First-principles data

ωB97M-V//ωB97X-D3(BJ) run on the gas-phase ion-pair formation e⁻ + ZrF(NMe2)2 → ZrF(NMe2)⁻ + NMe2⁺ (rearranged) + e⁻ (remark: not checked against measurements) finished: thermodynamic threshold (T = 0 K) = 9.05 eV
PBE0-D3(BJ)//ωB97X-D3(BJ) run on gas-phase dissociative ionization e⁻ + Pt(CO)2(py) → Pt(CO)(py)⁺ + CO + 2 e⁻, py: pyridine (remark: not checked against measurements) finished: thermodynamic threshold (T = 0 K) = 8.22 eV
r2SCAN-D4//ωB97X-D3(BJ) run on gas-phase ion-pair formation e⁻ + Hf(NMe2)(OH) → Hf(OH)⁻ + NMe2⁺ (rearranged) + e⁻ (remark: not checked against measurements) finished: thermodynamic threshold (T = 0 K) = 9.43 eV
ωB97M-V//ωB97X-D3(BJ) run on gas-phase dissociative electron attachment e⁻ + Si(OMe)3(dmae) → Si(OMe)2(dmae) + OCH3⁻, dmae: 2-dimethylaminoethoxo (remark: not checked against measurements) finished: thermodynamic threshold (T = 0 K) = 3.72 eV
r2SCAN-D4//ωB97X-D3(BJ) run on gas-phase dissociative ionization e⁻ + MgCp(iPr) → Mg(iPr)⁺ + Cp + 2 e⁻ (remark: not checked against measurements) finished: thermodynamic threshold (T = 0 K) = 9.80 eV
ωB97M-V//ωB97X-D3(BJ) run on the gas-phase dissociative ionization e⁻ + Sb(NMe2) → Sb + NMe2⁺ (rearranged) + 2 e⁻ (remark: not checked against measurements; a ground state's spin is unsure) finished: thermodynamic threshold (T = 0 K) = 7.63 eV
B2GP-PLYP-D3(BJ)//ωB97X-D3(BJ) run on gas-phase ion-pair formation e⁻ + Hf(SiH3)(NMe2)3 → Hf(SiH3)(NMe2)2⁺ + NMe2⁻ + e⁻ (remark: not checked against measurements) finished: thermodynamic threshold (T = 0 K) = 9.67 eV
PBE0-D3(BJ)//ωB97X-D3(BJ) run on the gas-phase ion-pair formation e⁻ + WO2(OtBu)2 → WO(OtBu)2⁺ + O⁻ + e⁻ (remark: not checked against measurements) finished: thermodynamic threshold (T = 0 K) = 12.26 eV
CCSD(T)//ωB97X-D3(BJ) run on gas-phase ion-pair formation e⁻ + La(iPrCp) → La⁺ + iPrCp⁻ + e⁻ (remark: not checked against measurements; a ground state's spin is unsure; an atom's spin-orbit lowering may be too small) finished: thermodynamic threshold (T = 0 K) = 7.97 eV
ωB97M-V//ωB97X-D3(BJ) run on the gas-phase dissociative ionization e⁻ + V(NtBu)Br3 → V(NtBu)Br2⁺ + Br + 2 e⁻ (remark: not checked against measurements) finished: thermodynamic threshold (T = 0 K) = 11.14 eV
CCSD(T)//ωB97X-D3(BJ) run on the gas-phase dissociative ionization e⁻ + SbH(iPr)2 → SbH(iPr)⁺ (rearranged) + iPr + 2 e⁻ (remark: not checked against measurements) finished: thermodynamic threshold (T = 0 K) = 9.85 eV
CCSD(T)//ωB97X-D3(BJ) run on the gas-phase dissociative ionization e⁻ + GeMe3Et → GeMe2Et⁺ + CH3 + 2 e⁻ (remark: not checked against measurements) finished: thermodynamic threshold (T = 0 K) = 9.72 eV
CCSD(T)//ωB97X-D3(BJ) run on gas-phase dissociative electron attachment e⁻ + C5Me5H → C10H15 (SMILES [CH2]C1=C(C)C(C)C(C)=C1C) + H⁻, parent molecule: pentamethylcyclopentadiene (remark: not checked against measurements) finished: thermodynamic threshold (T = 0 K) = 2.93 eV
ωB97M-V//ωB97X-D3(BJ) run on gas-phase ion-pair formation e⁻ + TiCl(NMe2)2 → TiCl(NMe2)⁻ + NMe2⁺ (rearranged) + e⁻ (remark: not checked against measurements; far from the other functionals; a ground state's spin is unsure) finished: thermodynamic threshold (T = 0 K) = 8.43 eV
B2GP-PLYP-D3(BJ)//ωB97X-D3(BJ) run on gas-phase dissociative electron attachment e⁻ + CrCpF → CrCp + F⁻ (remark: not checked against measurements) finished: thermodynamic threshold (T = 0 K) = 2.25 eV
CCSD(T)//ωB97X-D3(BJ) run on gas-phase dissociative electron attachment e⁻ + As(OEt)3 → As(OEt)2 + OEt⁻ (remark: not checked against measurements) finished: thermodynamic threshold (T = 0 K) = 1.78 eV